Computed values

At the ωB97M-V/SMD//B3LYP-D4 level, the Si-C bond of Si(OH)₃-CH₂F cleaved by water in aqueous solution (a cluster model of an as-made or plasma-treated low-k film) (3 further explicit waters, in pure water, associative path) (remark: this method missed its lab check) shows an electronic energy of the pre-reaction complex with respect to the separated reactants of -39.8 kJ/mol, an electronic energy of TS1 (Si–O bond formation and 2 H transfers) relative to the separated reactants of 27.3 kJ/mol, an E_elec rel. to isolated reactants (INT, adduct) of 20.2 kJ/mol, a second-transition-state electronic energy ΔE measured from the isolated reactants (Si–C bond scission accompanied by 2 H transfers) of 122.1 kJ/mol and an electronic energy of the post-reaction complex with respect to the separated reactants of -146.8 kJ/mol.